Computed values

single Pt adatom on monolayer h-BN under 3% of biaxial tension / r²SCAN+rVV10 (remark: this method missed its lab check on barriers) / adatom migration barrier for hopping in the most favorable direction 0.715 eV
a single Sn adatom on 4H-SiC(0001), with one H on each top Si atom / GGA-PBEsol (remark: the same calculation in r2SCAN+rVV10 missed its lab check on barriers) / adatom migration barrier for hopping in the most favorable direction 0.109 eV
single V adatom on clean GaN(10-10) / r²SCAN+rVV10 (remark: this method missed its lab check on barriers; a lower site may have been missed; the adatom is metastable, as it's lower once it enters or rearranges the surface; assumes that the spin changes freely along the path; functionals disagree on its spin) / adatom migration barrier for hopping in the most favorable direction 0.580 eV / E_d (hopping, second easiest direction) 2.051 eV
single W adatom on Cu(111) with 0.25 ML Pt substituted into the top layer / GGA-PBEsol (remark: not checked against measurements; the adatom is metastable, as it's lower once it enters or rearranges the surface; the added element's arrangement is assumed) / adatom migration barrier for hopping in the most favorable direction 0.131 eV
Pb_1 on Pd(111) / r²SCAN+rVV10 (remark: this method missed its lab check on barriers; the slab's magnetism may be an artefact) / adatom migration barrier for hopping in the most favorable direction 0.112 eV
adsorbed Os monomer on clean W2N(001) in the tetragonal β-Mo2N-type phase / rev-vdW-DF2 (remark: the same calculation in r2SCAN+rVV10 missed its lab check on barriers; the adatom is metastable, as it's lower once it enters or rearranges the surface; the surface is metastable, as it has a lower form) / adatom migration barrier for hopping in the most favorable direction 1.444 eV
a single Sb adatom on Au(100) / r²SCAN+rVV10 (remark: this method missed its lab check on barriers) / adatom migration barrier for hopping in the most favorable direction 0.937 eV
atomic Pb on a single ZrS2 sheet (1T polytype, isolated adatom) / HSE06//r²SCAN+rVV10 (remark: the same calculation in r2SCAN+rVV10 missed its lab check on barriers; the program warned about an electronic state; may depend on the cell and k-mesh) / adatom migration barrier for hopping in the most favorable direction 0.410 eV
single Mn adatom on 1.5%-biaxially-tensile-strained monolayer WS2 / r²SCAN+rVV10 (remark: this method missed its lab check on barriers; may depend on the cell and k-mesh; functionals disagree on its spin) / adatom migration barrier for hopping in the most favorable direction 0.198 eV
a single Ag adatom on Mo(211) / r²SCAN+rVV10 (remark: this method missed its lab check on barriers; the slab's magnetism may be an artefact) / adatom migration barrier for hopping in the most favorable direction 0.218 eV / E_d (hopping, second easiest direction) 0.878 eV
Zn_1 on W(211) / RPBE (remark: the same calculation in r2SCAN+rVV10 missed its lab check on barriers) / adatom migration barrier for hopping in the most favorable direction 0.272 eV / E_d (hopping, second easiest direction) 0.692 eV
isolated Ag(ads) on biaxially strained Pt(111) (ε = −1.5%, compressive) / r²SCAN+rVV10 (remark: not checked against measurements; the program warned about an electronic state) / adatom migration barrier for hopping in the most favorable direction 0.113 eV